Calculated properties

the aqueous cleavage of the Si-Si bond of SiH(OH)2-SiH3 (a cluster model of silicon) by NH2O⁻, 3 further explicit waters, etchant at 1 mol/L, associative path by ωB97M-V/SMD//B3LYP-D4 (remark: this method missed its lab check; the change with temperature is unreliable) → largest free energy barrier at 80 °C measured from the reactants or any preceding minimum 33.1 kJ/mol, log10 of the per-bond transition state theory rate in s⁻¹ at 80 °C in 1 M etchant 8.0
CH3CH2CH2* dissociating to CH3CH2CH* + H* on Al/Cu-terminated η2-CuAl(001) (b < c < a) by rev-vdW-DF2 (remark: not checked against measurements) → ΔE_r (each adsorbed species calculated separately) 0.52 eV
Zr(MeCp) adsorbed on Al-terminated D023-ZrAl3(110) by rev-vdW-DF2 (remark: this method missed its lab check) → formation energy referenced to solid Zr and gas-phase CH4 and H2 3.88 eV
corundum (alumina), Ge dopant on an Al site neighboring a Zr dopant on an Al site (GeAl–ZrAl), charge +1, spin 1/2, about C3 symmetry, nucleus: Zr with 6 O at 2.04 to 2.08 Å, part of the defect, 2.74 Å from the atom with the most spin by r2SCAN on HSE06 geometries (remark: this charge is never the stable one) → ⁹¹Zr quadrupole coupling constant C_Q -22.6 MHz, local spin population from Voronoi analysis 0.055 electrons
surface step SiHCl3* → SiHCl2* + Cl* on the Ni termination of δ-Ni2Si(100) (cell axes b < a < c) covered beforehand with 2.9 PF3 per nm², 1.05 nm² of surface per periodic cell by RPBE//rev-vdW-DF2 (remark: the layer rearranges into a higher form than its reference, and a lower one may exist) → reverse activation barrier from the separately adsorbed products 1.12 eV, E_TS − E(gas-phase reactant) 0.69 eV, ΔE_a,app (covered − clean), with gas-phase reference states 1.01 eV
HfF4(100), reaction Hf* + DME(g) → Hf(DME)* (DME = 1,2-dimethoxyethane) at a top Hf atom (originally bonded to 6 F), 1.52 nm² cell by r2SCAN+rVV10 (remark: not checked against measurements) → reaction energy of the ligand's uptake -2.08 eV
solid Sn(C10H20NO3)(OtBu) (C10H20NO3 has SMILES CC(C)([O-])CN(CC[O-])CC(C)(C)[O-]), molecular crystal, space group P21/c, 8 formula units per primitive cell by rev-vdW-DF2 → average tin–oxygen bond length 2.020 angstrom, average tin–nitrogen bond length 2.341 angstrom, minimum intermolecular O–H distance 2.34 angstrom, minimum intermolecular C–H distance 2.69 angstrom, closest intermolecular H···H contact 2.17 angstrom, minimum intermolecular Sn–C distance 3.83 angstrom
a-Si3N4 surface model with 4.3 NH2 sites and 4.3 NH sites per nm², etch step (*N)2(*NH)SiF + HF(g) + H2O(g) → (*N)2SiF2 + *NH2 + H2O(g) (HF breaking the Si-N back bond (to *NH), with H2O as the proton's relay), at the Si atom initially bonded to one F (1.61 Å) and three N (1.70, 1.78, 1.82 Å), 1.70 Å bond cleaved, 1.16 nm² surface cell by HSE06-D3(BJ)//r2SCAN+rVV10 (remark: one patch of a glass that a learned potential made; one site of one small amorphous model; the surface is metastable, as it has a lower form) → calculated initial thin-slab band gap including surface states 4.55 eV, slab HOMO energy vs. vacuum before the reaction step -5.40 eV, E_LUMO − E_vac of the slab before reaction -0.85 eV
gaseous As(OH)(OiPr)2⁺, doublet, cation of: hydroxydiisopropoxyarsine by ωB97X-D3(BJ) → length of the shortest bond between central As and ligand O 1.703 angstrom, longest center-to-ligand As–O distance 1.723 angstrom, smallest oxygen–arsenic–oxygen angle 104 °, maximum O-As-O angle 107 °
gaseous Ru(vtms)(CO)3, name: tricarbonyl(vinyltrimethylsilane)ruthenium by binary-encounter-Bethe (BEB) theory on G0W0 levels//ωB97X-D3(BJ) (remark: not checked against measurements) → electron-impact TICS at 50 eV 31.6 Å², electron-impact TICS at 70 eV 33.6 Å², electron-impact TICS at 100 eV 33.0 Å², electron-impact TICS at 200 eV 26.5 Å², electron-impact TICS at 500 eV 15.8 Å², electron-impact TICS at 1000 eV 9.61 Å²
gaseous Sc(NH2)(OiPr)2, name: amidodiisopropoxoscandium by r2SCAN-D4//ωB97X-D3(BJ) (remark: not checked against measurements) → vertical ionisation energy (VIE) 8.25 eV, IE_ad 7.91 eV, adiabatic electron affinity 0.36 eV, anion vertical electron detachment energy (VEDE) 0.51 eV
bond-breaking step N2H4* → NH2NH* + H* on fluorine-precovered ruthenium (0001), 11.8 F nm⁻², 1.02 nm² of surface per periodic cell by RPBE//rev-vdW-DF2 (remark: not checked against measurements) → ΔE_r (each adsorbed species calculated separately) 1.17 eV
hafnon (hafnium silicate), Fe dopant on a Hf site (FeHf), total spin moment of 5 μB in the -1 charge state and 4 μB in the -2 charge state by HSE06 hybrid DFT (remark: such barriers missed their lab check, and real ones can be far lower) → classical barrier to electron trapping by the defect in charge state -1, from configuration-coordinate curves 1.55 eV, nonradiative electron capture barrier in the Marcus approximation, charge state -1 before capture 1.45 eV
hexagonal hafnium (Hf) (P6_3/mmc, no. 194), substitutional Na dopant (NaHf) by r2SCAN meta-GGA → μ(Na) 0 Bohr magnetons, defect relaxation volume 1.2 Å^3, nearest Na–Hf separation 3.16 angstrom
GaN(0001) with three Cl for every four top Ga atoms, etch step *GaCl2 + *N + HF(g) + H2O(g) → *GaCl2-F + *N-H + H2O(g), where F is shared with Ga (HF splitting its H-F bond over GaCl2 and N, with H2O as the proton's relay), simulation cell with a 1.05 nm² cross-section parallel to the surface by ωB97M-V//r2SCAN+rVV10 (remark: not checked against measurements; a higher saddle may lie on the way; other bonds change too; the polar slab has an unscreened field; the product isn't quite the equation's; the saddle covers only a later part of the step; the saddle covers only part of the step) → reverse reaction barrier with the products still adsorbed 1.43 eV
rutile titanium dioxide (P4_2/mnm, no. 136), Co dopant on a Ti site (CoTi), total spin moment of 4 μB in the -1 charge state and 3 μB in the -2 charge state by DD-r2SCAN + one-dimensional multiphonon theory with HSE06 coupling (remark: the spin is unsure; depends on the cell's size; depends on where the coupling is taken; such values missed their lab check badly, and real capture can be far faster) → direct nonradiative multiphonon electron capture cross section at T = 300 K, initial charge state -1 3.8e-21 cm²
dried amorphous SiO2, with strained, exposed Si and 1.4 free OH per nm², reaction O-H* + Si2Cl6 → O-Si(SiCl3)Cl2* + HCl (first ligand exchange; SiCl3 = trichlorosilyl), 1.45 nm² cell by HSE06-D3(BJ)//r2SCAN+rVV10 with a ωB97M-V cluster correction (remark: r2SCAN+rVV10 missed its lab check on barriers; one patch of a glass that a learned potential made) → E(TS) − E(separated reactants) 0.03 eV, E(TS) − E(adsorbed products) 0.75 eV
wurtzite AlN (P63mc), Ga on Al's site next to Y on Al's site, charge +1, spin 1/2, about C1 symmetry, nucleus: Al with 4 N at 1.85 to 1.95 Å, 1.95 Å from the atom with the most spin by PBEsol on HSE06 geometries → ²⁷Al C_Q 9.37 MHz, local spin population from Voronoi analysis 0.001 electrons
GaAlAs2 (P-4m2) with Mg on 12.5% of the Al sites (1.4×10²¹ cm⁻³), ordered alloy, periodic array of neutral dopants, at the undoped r2SCAN lattice, no spin-orbit coupling by HSE06 on r2SCAN geometries (remark: not checked against measurements) → Fermi level position below the valence band maximum of the undoped host at the same hole concentration with a jellium background 0.297 eV
HZO (HfZrO4) (Pc, no. 7), La dopant on a Zr site neighboring H at an interstitial site (La_Zr–H_i), polar orthorhombic phase, Hf and Zr in alternate (001) planes, charge -1, spin 1/2, about C1 symmetry, nucleus: O with 2 Zr at 2.02 to 2.24 Å, 1 Hf at 2.09 Å and 1 H at 2.12 Å, 2.24 Å from the atom with the most spin by DD-PBE0 on HSE06 geometries (remark: this charge is never the stable one) → ¹⁷O Fermi contact term -7.07 MHz, anisotropic part b of the ¹⁷O hyperfine interaction (A∥ = a_iso + 2b) -2.65 MHz, ¹⁷O NQCC 1.89 MHz, local spin population from Voronoi analysis 0.049 electrons
pristine Si0.5Ge0.5(100) with buckled dimers in a p(2×2) arrangement, surface Si atom (bonded to 3 Ge, and to C of the adsorbate; 0.4 Å below the adsorbate-free surface's top heavy atom) beside reacted AlMe2(OiPr) (split into C4H10AlO (on Ge and Si) and CH3 (on Si)), surface coverage 0.82 nm⁻² by r2SCAN ΔSCF on r2SCAN+rVV10 geometries (remark: its lab check passed, but had no case like this; one random arrangement of the alloy; other products may be lower) → E_B(Si 2p3/2) (adsorbate-free surface E_vac = 0, calibrated to one experimental line) 104.41 eV, XPS chemical shift of Si 2p3/2 from the substrate component 0.20 eV, Si 2p3/2 BE shift from the substrate line (initial-state part only) 0.03 eV, final-state (screening) contribution to the Si 2p3/2 binding energy shift from the substrate line 0.17 eV
product complex of the gas-phase protolysis InCp + HBr → InBr + CpH, singlet state by ωB97X-D3(BJ) → separation of the hydrogen and carbon atoms between which the reaction forms a bond 1.11 angstrom, Mayer bond order of the H–C bond formed in the reaction 0.92
monoclinic zirconia (P2_1/c, no. 14), Ge dopant on a Zr site neighboring a missing O atom (GeZr–VO), charge +1, spin 1/2, on the O site with 3 Zr at a mean 2.09 Å, about C1 symmetry, nucleus: O with 3 Zr at 2.10 to 2.20 Å, 2.45 Å from the atom with the most spin by PBEsol on HSE06 geometries (remark: this charge is never the stable one; the sign means little, as η is near 1) → ¹⁷O NQCC 0.33 MHz
cadmium telluride (CdTe), missing Cd atom (VCd), total spin moment of 1 μB in the -1 charge state and 0 μB in the -2 charge state by DD-r2SCAN + one-dimensional multiphonon theory with HSE06 coupling (remark: one charge is never the lowest (negative U); from an extrapolated curve; such values missed their lab check badly, and real capture can be far faster) → hole capture cross section by direct multiphonon emission at 300 K for the defect in charge state -2 9.3e-15 cm²